At the DFT (PBEsol) level, Ba2ZrTiO6 (space group P4/mmm) shows a mean electron effective mass of 0.58 m_e. At the DFT (PBEsol) level, aluminum gallium nitride (AlGa₂N₃) (space group No. 9) shows a mean electron effective mass of 0.22 m_e. According to r2SCAN meta-GGA, Cs3KRb2Cl3Br3 (space group Cmm2) (+2.4% biaxial strain in the (010) plane) has a mean electron effective mass of 0.36 m_e. At the DFT (PBEsol) level, barium aluminum zirconium oxide (BaAl₂ZrO₆) (space group No. 44) shows a mean electron effective mass of 1.44 m_e. At the DFT (PBE) level, AlBAs₂ (space group No. 160) (+1.2% uniaxial strain parallel to [11̄00]) shows a mean electron effective mass of 0.11 m_e. At the mBJ level, MgGeN₂ (space group No. 156) shows a mean electron effective mass of 0.22 m_e. According to WC, strontium hafnium tin oxide (Sr₂HfSnO₆) (space group No. 87) (remark: doubtful) has a mean electron effective mass of 0.39 m_e. According to SCAN, rock-salt CaSe (space group Fm-3m) (-0.75% uniaxial strain along [110]) (remark: doubtful) has a mean electron effective mass of 0.39 m_e. At the r2SCAN meta-GGA level, HfZrGe2O8 (space group P2) shows a mean electron effective mass of 0.68 m_e. At the DFT (PBE) level, a nanosheet of lead oxide (PbO) (-1.2% in-plane uniaxial strain perpendicular to the shortest lattice vector) shows a mean electron effective mass of 0.40 m_e. According to rSCAN, AlBN₂ (space group No. 25) has a mean electron effective mass of 0.48 m_e. According to vdW-DF2, VAsO₅ (space group No. 2) (+3% equibiaxial strain in (001)) has a mean electron effective mass of 3.08 m_e.